Computed values

r2SCAN gives an O atom (bonded to 2 Ga and 1 Zn; 2.76 Å from the defect) at an O vacancy (charge +2; the missing O was bonded to 3 Ga and 1 Zn; nearest metals Zn at 2.3 Å, Ga at 2.4 Å, Ga at 2.5 Å, Ga at 2.6 Å and Ga at 3.2 Å) in amorphous Ga-Zn oxide (Ga:Zn = 5:1) (remark: not checked against measurements; a learned potential made the glass; includes a lasting rearrangement of the glass; without the cell's charged background, about 0.2 eV higher per unit of positive charge; with the core hole its sign may differ) an initial-state O 1s core-level shift (CLS) from the mean O binding energy in the defect-free film of -0.02 eV and an initial-state contribution to the O 1s binding energy shift, referenced to the same atom with no defect present of 0.17 eV. PBEsol on HSE06 geometries gives a C–C defect pair (C_N–C_N) in h-BN (at the measured lattice, charge -1, spin 1/2, about C2v symmetry, nucleus: B with 2 N at 1.45 to 1.46 Å and 1 C at 1.50 Å, 1.5 Å from the atom with the most spin, mean of 2 alike) an isotropic ¹¹B hyperfine coupling constant of -5.96 MHz, a b(¹¹B) (A∥ = a + 2b) of 3.13 MHz, a ¹¹B quadrupolar coupling constant C_Q of 3.88 MHz and a Voronoi atomic spin population ρ of 0.056 electrons. LDA on PBEsol geometries predicts that amorphous Ti72Si18O10 (melt-quenched) (remark: a learned potential made the glass) has a N(E_F) of 0.97 states/(eV atom). r²SCAN+rVV10 predicts that the removal of one surface atom as H2O(g) on SrO-terminated tetragonal SrTiO₃(001), initially clean, with 5.0 HBr nm⁻² adsorbed (1.21 nm² cell) (remark: not checked against measurements; a rebuilt layer, which a real surface needn't reach; an upper bound) has a lowest removal energy found among the sites, with any ligands supplied by the surface of 2.00 eV. HSE06 gives interstitial carbon near the interface between amorphous Al₂O₃ and the underlying amorphous InGaZn₄O₇ (0.1 Å into the amorphous Al2O3 from interface 2, bonded to 2 O + 1 Zn at charge +3, bonded to 1 Ga + 1 O + 1 Zn at charge 0) (remark: one site in one model; one charge is only metastable; includes a wider rearrangement of the stack; the defect moves or rebonds away from this site; this method missed its lab check; includes rebonding) a Franck–Condon (vertical) transition level from charge +1 to +2, above E_v of a-InGaZn₄O₇ of 0.56 eV, an E_rel (q: +1 → +2, after the vertical transition) of 4.23 eV and a mass-weighted displacement ΔQ between charge states +2 and +1 of 25.2 amu^½ Å. PBE0-D3(BJ)/SMD//B3LYP-D4 predicts that the cleavage of the Al–P bond by HF in water for the AlCl₂(H₂O)-PH₂ cluster model of AlP (3 further explicit waters, etchant at 1 mol/L, a path on which the metal first binds the new group) (remark: this method missed its lab check; the metal has fewer neighbors than in many solids, so may react far more easily than its film; the metal may hold too few waters; ωB97M-V's barriers on metals are below measured ones) has a Gibbs energy of activation at 25 °C taken as the largest increase from the reactants or any preceding minimum of 55.3 kJ/mol and a log10 of the Eyring rate constant per bond (s⁻¹) at 25 °C and 1 M etchant of 3.1. r²SCAN-D4//ωB97X-D3(BJ) gives the gas-phase ligand exchange TiH2CpCl + SiH4 → TiH3Cp + SiH3Cl (remark: not checked against measurements) a Δ_rH(298 K) of 139.0 kJ/mol. r²SCAN + one-dimensional multiphonon theory with HSE06 coupling gives a Be atom occupying a Ga lattice site in β-Ga₂O₃ (on the Ga site with 4 O neighbours at a mean 1.84 Å, net spin 1 μB at charge 0 and 0 μB at charge -1) (remark: such values missed their lab check badly, and real capture can be far faster) a direct MPE electron capture cross section at 300 K (initial charge 0) of 1.2e-20 cm². r²SCAN+rVV10 gives the band of the bend of OH bonded to B and Hf (mixed with the bend of OH bonded to Hf and Si; the lower in wavenumber of 2 such; one mode per cell) at the reacting site after the step B-O-H* + HfCl4 → B-O-HfCl3* + HCl (earlier: BCl3 binds at O-H and loses Cl as HCl, then H2O replaces the grafted group's Cl with OH, releasing HCl (twice)) on α-cristobalite SiO2(101) with 4.9 single silanols per nm² (1.6 nm² cell) (remark: the product may have lower forms) a contribution of the assigned motion to the band of 63 %. PBEsol + Landauer transport gives Mg at the Σ13(510)[001] symmetric tilt GB in bcc Mo (substituting for Mo, 3.95 solute atoms per nm²) (remark: the same calculation in r2SCAN missed its lab check on pure metals' clean boundaries; may not be converged) a solute contribution to the specific grain boundary resistance of 0.404 fΩ m², a RA product of 0.964 fΩ m², an electron reflection coefficient R (mean) of 55.1 % and an area-normalized Landauer conductance of 0.5715 ×10¹⁵ S/m². HSE06 (partly with r²SCAN force constants) + T-matrix gives a Na atom occupying an Al lattice site in w-AlN (charge -2) (remark: not checked against measurements; the defect's scattering is probably a little low; a charged defect's resonance can depend on the cell's size) a f_res,min from the phonon scattering phase shifts, sharp or broad resonance of 5.4 THz. optB88-vdW//rev-vdW-DF2 predicts that the reaction Ru(acac)3* → Ru(acac)2* + acac* on Al-terminated RuAl(100) precovered with 2.5 CH3 per nm² (1.61 nm² cell, acac: acetylacetonate) (remark: the same calculation in rev-vdW-DF2 missed its lab check on clean surfaces' barriers; the clean surface's value is doubtful; DFT didn't follow the whole path) has a transition-state destabilization relative to the clean surface, both energies referenced to the gas (positive = less stable) of -0.62 eV. DD-r²SCAN gives Mg on Ga's site next to Zn on Ga's site in wurtzite GaN [P63mc] (net spin 2 μB at charge 0 and 1 μB at charge -1) (remark: such values missed their lab check) a vertical emission energy for radiative capture of an electron by the defect in charge state 0 of 3.05 eV and a vertical valence-band-to-defect transition energy, initial charge 0 of 0.64 eV. detailed balance with unit sticking on rev-vdW-DF2 gives O₂ on the Al/Cu-terminated (101) facet of the θ phase of CuAl₂ (remark: this method missed its lab check on binding energies; some starts fell apart, so it may be short-lived) a base-10 logarithm of the desorption rate constant in s⁻¹ at 200 °C of -15.5, a base-10 logarithm of the desorption rate constant in s⁻¹ at 300 °C of -9.9 and a base-10 logarithm of the desorption rate constant in s⁻¹ at 400 °C of -6.0. r2SCAN predicts that regular Si-Si bond + Cl, near the SiO₂/Si₀.₇₅Ge₀.₂₅(001) interface (Si₀.₇₅Ge₀.₂₅ strained to Si) (1.6 Å into the Si0.75Ge0.25 from interface 1) (remark: one site in one model; the passivant doesn't stay bonded at the defect; its depth differs with its charge; not checked against measurements) has an energy released on binding a free Cl atom with the Fermi level in the middle of the Si₀.₇₅Ge₀.₂₅ band gap of 1.87 eV and a chlorine binding energy referenced to the isolated atom in the n-type limit (Fermi energy at the CBM of Si₀.₇₅Ge₀.₂₅, positive if favorable) of 2.15 eV. r²SCAN on HSE06 geometries predicts that Si on Al's site next to Zr on Al's site in α-Al2O3 [R-3c] (charge -1, spin 1/2, about C1 symmetry, nucleus: Zr with 6 O at 2.10 to 2.23 Å, part of the defect and with the most spin) (remark: hardly checked against measurements for such a metal; this charge is never the stable one; much of the isotropic part may be the PAW potential's error; the isotropic part is numerically unsure by about 3 MHz; the orbital term is left out, and may be large; the isotropic part lacks core polarization; in a test radical the isotropic part was over 25% off the all-electron value) has a ⁹¹Zr isotropic hyperfine coupling constant of 96.6 MHz.